Simulation summary

With TM, we obtain for MgPb4Te2S2Se (space group C2/m) (remark: doubtful: it includes the strain energy of another functional's geometry) an energy of mixing from MgPb4S4Se and MgPb4Te4Se in the C2/m structure of 29.06 meV/atom.